Calculated properties

r2SCAN meta-GGA run on ZnRh2O4 (Fd-3m), interstitial He (remark: in a cell of 14 atoms) finished: binding energy of one added He atom = -1.11 eV, volume that one added He atom takes up = 2.6 Å³
r2SCAN meta-GGA run on Ba₃TiO₅ (barium titanium oxide) (#140), (301)-oriented surface (remark: may be polar) finished: surface energy = 0.8 J/m²